r2SCAN meta-GGA run on orthorhombic La7In3 in Immm, No. 71 finished: maximum ρλ over the transport axes = 41.6 ×10⁻¹⁶ Ω m²